B3LYP gives 2H-SiGe a calculated VBM–CBM gap of 1.7 eV. In the lab, Si0.5Ge0.5 (alloy, amorphous) shows an optical gap of 1.45 eV (film, hydrogenated a-Si,Ge:H, about 50 at.% Ge, glow discharge, Tauc plot). PBE0 gives TiGeSiO6 (space group P2) (-2.4% uniaxial strain along [001]) a calculated VBM–CBM gap of 6.8 eV. revPBE gives an isolated sheet of WMoS2Se2 a calculated VBM–CBM gap of 1.6 eV. PBE0 predicts that cubic strontium fluoride (space group Fm-3m) (under biaxial strain of -0.75% in the (001) plane) has a calculated VBM–CBM gap of 9.9 eV. PBE+D3(BJ) predicts that Sn3S2Se4 (space group P-3m1) has a calculated VBM–CBM gap of 0.6 eV. rev-vdW-DF2 predicts that SnTi2S6 (space group P-3m1) (remark: doubtful: the gap is so narrow that the bands may be crossed or inverted) has a calculated VBM–CBM gap of 0.1 eV. r²SCAN predicts that InAlAsSb (space group Pmm2) has a calculated VBM–CBM gap of 0.6 eV. GGA-PBEsol gives stannite-type Cu2CoSiS4 (remark: not the ground state) a calculated VBM–CBM gap of 0.0 eV.